First-principles data

Hf4WC5 (No. 166) by LDA (VWN) => density of states within about 0.2 eV of the Fermi level 0.212 states/eV per atom